compound & system & theory & remark & reaction energy per molecule (from the uncoated surface and the gas, negative if favourable) [eV] \\
\hline
bare β-Ga2O3(010) & ordered monolayer of the phosphonic acid C8H19O3P (R-PO(OH)2 → RPO3H* + H*, R = octyl, H* on a surface anion), 2.91 molecules per nm², 2 per cell & BEEF-vdW on rev-vdW-DF2 geometries & not checked against measurements; the uncoated surface has a lower, rebuilt form; protons moved, so the layer isn't quite the equation's product; includes a rearrangement of the surface & -3.66 \\